## ordered Al2Ge4.5Si0.5O13 (P1), H_{i}
the study of a defect in DD-RSH-CAM (with r2SCAN+rVV10's lattice and size correction) results
formation energy of interstitial H⁺ at the valence-band top, from H2 gas, by DD-RSH-CAM: -3.50 eV

## PbSb2O6-type SrSb2O6 (P-31m), interstitial H
the study of a defect in DD-RSH-CAM (with r2SCAN+rVV10's lattice and size correction) results
formation energy of interstitial H⁺ at the valence-band top, from H2 gas, by DD-RSH-CAM: -4.05 eV

## Cd2Li3SbO6 (C2/m), H_{i}
the study of a defect in DD-RSH-CAM (with r2SCAN's lattice and size correction) results
formation energy of interstitial H⁺ at the valence-band top, from H2 gas, by DD-RSH-CAM: -2.88 eV

## cubic spinel Zn2GeO4, H_{i}
the study of a defect in DD-RSH-CAM (with r2SCAN's lattice and size correction) results
formation energy of interstitial H⁺ at the valence-band top, from H2 gas, by DD-RSH-CAM: -2.69 eV

## Al2Ge5O13 (C2/c), H_{i}
the study of a defect in DD-RSH-CAM (with r2SCAN+rVV10's lattice and size correction) results
formation energy of interstitial H⁺ at the valence-band top, from H2 gas, by DD-RSH-CAM: -3.49 eV

## CdAs2O6 (P6_3/mcm), H_{i}
the study of a defect in DD-RSH-CAM (with r2SCAN+rVV10's lattice and size correction) results
formation energy of interstitial H⁺ at the valence-band top, from H2 gas, by DD-RSH-CAM: -3.65 eV